* bare GaAs(110) slab, etch step F2(g) → F (on 1 As) + F (on 1 Ga) (F2 breaking its F-F bond), 1.35 nm² surface cell: rev-vdW-DF2//r²SCAN+rVV10 (remark: not checked against measurements) product energy relative to the separated reactants -5.95 eV
* reaction SiH3CH3* → CH3* + SiH3* on Si-terminated IrSi(011) (axes b < a < c) precovered with 5.1 F per nm², surface cell area 1.57 nm²: optB88-vdW//rev-vdW-DF2 (remark: not checked against measurements; it may split as it lands) ΔE_rxn (species adsorbed separately) -0.50 eV
* glassy Na₂Si₂O₅, reaction Si-O + HF → Si-F + H-O of one molecule with one Si-O bond, site selected as typical, Si–O distance 1.61 Å, first shell of 4 O for the attacked Si and 2 Si for the leaving O, Si–O–Si = 162°: PBE0-D3(BJ) on r²SCAN+rVV10 geometries (remark: the same calculation in r2SCAN+rVV10 missed its lab check on reaction energies; a learned potential made the glass; other bonds change too; the search is unsure in glasses with a metal) ΔE_r with respect to the isolated gas molecule and the empty glass host (exothermic if < 0) -0.03 eV
* glassy La₂Si₂O₇, reaction La-O + HCl → La-Cl + H-O of one molecule with one La-O bond, at a representative 2.64 Å La–O bond, with the attacked La coordinated by 8 O, and the leaving O by 1 Si and 3 La at 94°, 98° and 113° to that bond: PBE0-D3(BJ) on r²SCAN+rVV10 geometries (remark: the same calculation in r2SCAN+rVV10 missed its lab check on reaction energies; a learned potential made the glass; other bonds change too; the search is unsure in glasses with a metal; the molecule falls apart with no barrier; the attacked bond doesn't fully break) ΔE_r with respect to the isolated gas molecule and the empty glass host (exothermic if < 0) -0.47 eV